Calculated properties

[r²SCAN+rVV10] Mo monomer on Ta(110) with a quarter of the first-layer atoms replaced by Pb (remark: this method missed its lab check on metal adatoms; the added element's arrangement is assumed; one such structure, met by chance): E_ads (free-atom reference) after it has entered or rearranged the surface = -5.829 eV